{"compound": "junction between potassium niobate and LaAl₀.₂₅In₀.₇₅O₃, pseudomorphic on Ba₀.₅Pb₀.₅TiO₃(001)", "method": "a dielectric-dependent hybrid with spin–orbit coupling", "valence band offset of KNbO₃ with respect to LaAl₀.₂₅In₀.₇₅O₃ [eV]": -0.208, "calculated energy gap of KNbO₃ [eV]": 2.929, "calculated energy gap of LaAl₀.₂₅In₀.₇₅O₃ [eV]": 5.352}
{"compound": "junction between germanium and Zn₀.₉₃₇₅Mg₀.₀₆₂₅Se, pseudomorphic on Ge(110)", "method": "HSE06 with spin–orbit coupling", "valence band offset of Ge with respect to Zn₀.₉₃₇₅Mg₀.₀₆₂₅Se [eV]": 1.623, "calculated energy gap of Ge [eV]": 0.716, "calculated energy gap of Zn₀.₉₃₇₅Mg₀.₀₆₂₅Se [eV]": 2.373}
{"compound": "junction between potassium tantalate and Ba₀.₅Pb₀.₅Hf₀.₇₅Ti₀.₂₅O₃, pseudomorphic on Ba₀.₅Pb₀.₅Hf₀.₇₅Ti₀.₂₅O₃(001)", "method": "a dielectric-dependent hybrid with spin–orbit coupling", "valence band offset of KTaO₃ with respect to Ba₀.₅Pb₀.₅Hf₀.₇₅Ti₀.₂₅O₃ [eV]": -0.383, "calculated energy gap of KTaO₃ [eV]": 3.545, "calculated energy gap of Ba₀.₅Pb₀.₅Hf₀.₇₅Ti₀.₂₅O₃ [eV]": 3.719}
{"compound": "junction between β-Al₁.₅In₀.₅O₃ and β-Al₀.₇₅In₀.₂₅GaO₃, pseudomorphic on β-Ga₂O₃(010)", "method": "a dielectric-dependent hybrid with spin–orbit coupling", "remark": "this method failed a lab check: barrier for holes", "valence band offset of β-Al₁.₅In₀.₅O₃ with respect to β-Al₀.₇₅In₀.₂₅GaO₃ [eV]": -0.262}
{"compound": "junction between La₀.₅Bi₀.₅InO₃ and lead hafnate, pseudomorphic on SrZr₀.₇₅Ge₀.₂₅O₃(001)", "method": "a dielectric-dependent hybrid with spin–orbit coupling", "valence band offset of La₀.₅Bi₀.₅InO₃ with respect to PbHfO₃ [eV]": -0.126, "calculated energy gap of La₀.₅Bi₀.₅InO₃ [eV]": 4.018, "calculated energy gap of PbHfO₃ [eV]": 3.416}
{"compound": "YAl0.25Lu0.75O3/Sr0.5Pb0.5TiO3 on NdScO3(001)", "method": "a dielectric-dependent hybrid with spin–orbit coupling", "valence band offset of YAl₀.₂₅Lu₀.₇₅O₃ with respect to Sr₀.₅Pb₀.₅TiO₃ [eV]": -0.653, "calculated energy gap of YAl₀.₂₅Lu₀.₇₅O₃ [eV]": 6.266, "calculated energy gap of Sr₀.₅Pb₀.₅TiO₃ [eV]": 2.633}
{"compound": "Ba0.5Ca0.5SnO3/Y0.5Bi0.5ScO3 on GdScO3(001)", "method": "a dielectric-dependent hybrid with spin–orbit coupling", "valence band offset of Ba₀.₅Ca₀.₅SnO₃ with respect to Y₀.₅Bi₀.₅ScO₃ [eV]": -1.871, "calculated energy gap of Ba₀.₅Ca₀.₅SnO₃ [eV]": 4.330, "calculated energy gap of Y₀.₅Bi₀.₅ScO₃ [eV]": 4.195}
{"compound": "junction between In₀.₅₆₂₅Ga₀.₄₃₇₅P₀.₃₇₅Sb₀.₆₂₅ and Al₀.₃₁₂₅Ga₀.₆₈₇₅P₀.₀₆₂₅Sb₀.₉₃₇₅, pseudomorphic on GaSb(110)", "method": "HSE06 with spin–orbit coupling", "valence band offset of In₀.₅₆₂₅Ga₀.₄₃₇₅P₀.₃₇₅Sb₀.₆₂₅ with respect to Al₀.₃₁₂₅Ga₀.₆₈₇₅P₀.₀₆₂₅Sb₀.₉₃₇₅ [eV]": -0.088, "calculated energy gap of Al₀.₃₁₂₅Ga₀.₆₈₇₅P₀.₀₆₂₅Sb₀.₉₃₇₅ [eV]": 0.955}
{"compound": "junction between BaZr₀.₅Sn₀.₅O₃ and Sr₀.₅Pb₀.₅SnO₃, pseudomorphic on BaSnO₃(001)", "method": "a dielectric-dependent hybrid with spin–orbit coupling", "valence band offset of BaZr₀.₅Sn₀.₅O₃ with respect to Sr₀.₅Pb₀.₅SnO₃ [eV]": -0.775, "calculated energy gap of BaZr₀.₅Sn₀.₅O₃ [eV]": 6.586, "calculated energy gap of Sr₀.₅Pb₀.₅SnO₃ [eV]": 3.108}
{"compound": "Ge/In0.1875Ga0.8125As0.6875P0.3125 on Ge(110)", "method": "HSE06 with spin–orbit coupling", "valence band offset of Ge with respect to In₀.₁₈₇₅Ga₀.₈₁₂₅As₀.₆₈₇₅P₀.₃₁₂₅ [eV]": 0.659, "calculated energy gap of Ge [eV]": 0.716, "calculated energy gap of In₀.₁₈₇₅Ga₀.₈₁₂₅As₀.₆₈₇₅P₀.₃₁₂₅ [eV]": 1.386}
{"compound": "junction between calcium hafnate and YSc₀.₇₅Lu₀.₂₅O₃, pseudomorphic on YSc₀.₇₅Lu₀.₂₅O₃(001)", "method": "a dielectric-dependent hybrid with spin–orbit coupling", "valence band offset of CaHfO₃ with respect to YSc₀.₇₅Lu₀.₂₅O₃ [eV]": -0.759, "calculated energy gap of CaHfO₃ [eV]": 6.716, "calculated energy gap of YSc₀.₇₅Lu₀.₂₅O₃ [eV]": 6.501}
{"compound": "SrSnO3/SrZrO3 on LaScO3(001)", "method": "a dielectric-dependent hybrid with spin–orbit coupling", "valence band offset of SrSnO₃ with respect to SrZrO₃ [eV]": -0.106, "calculated energy gap of SrSnO₃ [eV]": 4.255, "calculated energy gap of SrZrO₃ [eV]": 5.902}
{"compound": "junction between barium titanate and La₀.₅Y₀.₅Al₀.₂₅In₀.₇₅O₃, pseudomorphic on La₀.₅Y₀.₅Al₀.₂₅In₀.₇₅O₃(001)", "method": "a dielectric-dependent hybrid with spin–orbit coupling", "valence band offset of BaTiO₃ with respect to La₀.₅Y₀.₅Al₀.₂₅In₀.₇₅O₃ [eV]": 0.157, "calculated energy gap of BaTiO₃ [eV]": 3.197, "calculated energy gap of La₀.₅Y₀.₅Al₀.₂₅In₀.₇₅O₃ [eV]": 5.284}
{"compound": "junction between Al₀.₃₁₂₅Ga₀.₆₈₇₅As and germanium, pseudomorphic on GaAs(110)", "method": "HSE06 with spin–orbit coupling", "valence band offset of Al₀.₃₁₂₅Ga₀.₆₈₇₅As with respect to Ge [eV]": -0.791, "calculated energy gap of Al₀.₃₁₂₅Ga₀.₆₈₇₅As [eV]": 1.719, "calculated energy gap of Ge [eV]": 0.711}
{"compound": "junction between yttrium indium oxide and Ca₀.₅Pb₀.₅ZrO₃, pseudomorphic on PbHfO₃(001)", "method": "a dielectric-dependent hybrid with spin–orbit coupling", "valence band offset of YInO₃ with respect to Ca₀.₅Pb₀.₅ZrO₃ [eV]": -0.838, "calculated energy gap of YInO₃ [eV]": 4.624, "calculated energy gap of Ca₀.₅Pb₀.₅ZrO₃ [eV]": 4.358}
{"compound": "ZnTe/GaP0.25Sb0.75 on InAs(110)", "method": "HSE06 with spin–orbit coupling", "valence band offset of ZnTe with respect to GaP₀.₂₅Sb₀.₇₅ [eV]": -0.667, "calculated energy gap of ZnTe [eV]": 1.990, "calculated energy gap of GaP₀.₂₅Sb₀.₇₅ [eV]": 0.380}
{"compound": "junction between ZnS₀.₄₃₇₅Se₀.₅₆₂₅ and gallium arsenide, pseudomorphic on GaAs(110)", "method": "HSE06 with spin–orbit coupling", "valence band offset of ZnS₀.₄₃₇₅Se₀.₅₆₂₅ with respect to GaAs [eV]": -1.118, "calculated energy gap of ZnS₀.₄₃₇₅Se₀.₅₆₂₅ [eV]": 2.427, "calculated energy gap of GaAs [eV]": 1.304}
{"compound": "In0.6875Al0.3125As/ZnTe on InAs(110)", "method": "HSE06 with spin–orbit coupling", "valence band offset of In₀.₆₈₇₅Al₀.₃₁₂₅As with respect to ZnTe [eV]": 0.070, "calculated energy gap of In₀.₆₈₇₅Al₀.₃₁₂₅As [eV]": 0.647, "calculated energy gap of ZnTe [eV]": 1.990}
{"compound": "junction between barium stannate and KTa₀.₂₅Sb₀.₇₅O₃, pseudomorphic on SrHf₀.₅Sn₀.₅O₃(001)", "method": "a dielectric-dependent hybrid with spin–orbit coupling", "valence band offset of BaSnO₃ with respect to KTa₀.₂₅Sb₀.₇₅O₃ [eV]": -0.271, "calculated energy gap of BaSnO₃ [eV]": 3.361, "calculated energy gap of KTa₀.₂₅Sb₀.₇₅O₃ [eV]": 2.427}
{"compound": "junction between Al₀.₀₆₂₅Ga₀.₉₃₇₅N and Al₀.₄₃₇₅Ga₀.₅₆₂₅N, pseudomorphic on GaN(0001)", "method": "HSE06 with spin–orbit coupling", "remark": "this method failed a lab check: barrier for holes", "valence band offset of Al₀.₀₆₂₅Ga₀.₉₃₇₅N with respect to Al₀.₄₃₇₅Ga₀.₅₆₂₅N [eV]": 0.231}
{"compound": "β-AlGaO3/β-Al1.25Ga0.75O3 on β-Al0.5Ga1.5O3(010)", "method": "a dielectric-dependent hybrid with spin–orbit coupling", "remark": "this method failed a lab check: barrier for holes", "valence band offset of β-AlGaO₃ with respect to β-Al₁.₂₅Ga₀.₇₅O₃ [eV]": 0.069}
{"compound": "junction between K₀.₅Ag₀.₅NbO₃ and KTa₀.₅Nb₀.₅O₃, pseudomorphic on KTa₀.₅Nb₀.₅O₃(001)", "method": "a dielectric-dependent hybrid with spin–orbit coupling", "valence band offset of K₀.₅Ag₀.₅NbO₃ with respect to KTa₀.₅Nb₀.₅O₃ [eV]": 0.343, "calculated energy gap of K₀.₅Ag₀.₅NbO₃ [eV]": 2.712, "calculated energy gap of KTa₀.₅Nb₀.₅O₃ [eV]": 3.288}
{"compound": "junction between Al₀.₇₅Ga₀.₂₅N and In₀.₀₆₂₅Ga₀.₉₃₇₅N, pseudomorphic on GaN(0001)", "method": "HSE06 with spin–orbit coupling", "remark": "this method failed a lab check: barrier for holes", "valence band offset of Al₀.₇₅Ga₀.₂₅N with respect to In₀.₀₆₂₅Ga₀.₉₃₇₅N [eV]": -0.506}
{"compound": "junction between CaZr₀.₅Hf₀.₅O₃ and BaTi₀.₂₅Ge₀.₇₅O₃, pseudomorphic on CaZr₀.₅Hf₀.₅O₃(001)", "method": "a dielectric-dependent hybrid with spin–orbit coupling", "valence band offset of CaZr₀.₅Hf₀.₅O₃ with respect to BaTi₀.₂₅Ge₀.₇₅O₃ [eV]": -0.577, "calculated energy gap of CaZr₀.₅Hf₀.₅O₃ [eV]": 6.391, "calculated energy gap of BaTi₀.₂₅Ge₀.₇₅O₃ [eV]": 3.020}